Simulation summary

Formula	Space group	Theory	Calculated VBM–CBM gap [eV]
As2TeSeBr2	Pm	HSE06+D3	1.27